* Ca<sub>3</sub>CrN<sub>4</sub> (space group Pnma), conduction electrons: HSE06+SOC Seebeck coefficient at 300 K (doping 1e+18 per cm³) -572 μV/K, Seebeck coefficient at 300 K (doping 1e+19 per cm³) -374 μV/K, Seebeck coefficient at 300 K (doping 1e+20 per cm³) -185 μV/K, Seebeck coefficient at 300 K (doping 1e+21 per cm³) -58 μV/K